Calculated properties

* Ni3PtFe4 (P4/mmm, no. 123), Vac(Fe)^0, 32-atom supercell, referenced to the pure elements: PET-OMat-S (machine-learned potential) E_form 1.69 eV
* In5CuY (P4/mmm, no. 123), Y(i)^0, 28-atom supercell, referenced to the pure elements: HSE06 hybrid DFT (remark: doubtful: it includes the strain energy of another functional's geometry) E_form -0.69 eV
* CaPtGa (P-6m2), neutral Ca vacancy, 36-atom cell, from the pure elements: r2SCAN+SOC E_form 3.30 eV
* HgC4N2H4Br2 (C2/m, no. 12), C(N)^0, 26-atom supercell, referenced to the pure elements: DFT-LDA (remark: doubtful: it includes the strain energy of another functional's geometry) E_form 2.37 eV
* Sn3AlAu4Sr2 (P-4m2, no. 115), Vac(Sr)^0, 30-atom supercell, referenced to the pure elements: r2SCAN meta-GGA E_form 3.46 eV
* VTi2HfSi8 (P1, no. 1), neutral vanadium-on-silicon antisite (next to 2 Hf, 2 Si and 4 Ti), 36-atom supercell, referenced to the pure elements: r2SCAN meta-GGA E_form 0.89 eV
* Hf6NbSn2 (P31m), neutral Hf vacancy (11-fold site), 27-atom cell, from the pure elements: r2SCAN meta-GGA E_form 3.08 eV
* Zn3AgPt12 (P4/mmm, no. 123), Vac(Pt)^0 (site 4 of 5), 32-atom supercell, referenced to the pure elements: DFT (PBEsol) E_form 1.12 eV